Computed values

[r²SCAN] CaMg30ZnO32 (P4/mmm): avg. Bader vol. (Ca) = 9.8 Å3, avg. Bader vol. (Mg) = 4.5 Å3, avg. Bader vol. (Zn) = 8.4 Å3, avg. Bader vol. (O) = 14.1 Å3
[r2SCAN+rVV10] RbCeTe4 (P4/nbm): avg. Bader vol. (Rb) = 29.9 Å3, avg. Bader vol. (Ce) = 22.1 Å3, avg. Bader vol. (Te) = 41.9 Å3
[r²SCAN] NbCoP2 (Pnma): avg. Bader vol. (Nb) = 12.5 Å3, avg. Bader vol. (Co) = 10.3 Å3, avg. Bader vol. (P) = 15.6 Å3
[r²SCAN] Zr2IrGe2 (P4/mbm): avg. Bader vol. (Zr) = 14.8 Å3, avg. Bader vol. (Ir) = 23.6 Å3, avg. Bader vol. (Ge) = 17.2 Å3
[r²SCAN] Ba2DySbO6 (Fm-3m): avg. Bader vol. (Ba) = 22.8 Å3, avg. Bader vol. (Dy) = 12.7 Å3, avg. Bader vol. (Sb) = 8.7 Å3, avg. Bader vol. (O) = 13.8 Å3
[r²SCAN] Ti6InAl5 (Immm): avg. Bader vol. (Ti) = 13.1 Å3, avg. Bader vol. (In) = 25.4 Å3, avg. Bader vol. (Al) = 18.9 Å3
[r2SCAN+U+rVV10] Cu2AuBr8 (C2/m): avg. Bader vol. (Cu) = 15.3 Å3, avg. Bader vol. (Au) = 21.0 Å3, avg. Bader vol. (Br) = 34.1 Å3
[r²SCAN] La(IO3)3 (Cc): avg. Bader vol. (La) = 17.9 Å3, avg. Bader vol. (I) = 16.8 Å3, avg. Bader vol. (O) = 15.0 Å3